CsKNH5 (Cm) by DD-RSH-CAM -> computed bandgap energy 5.85 eV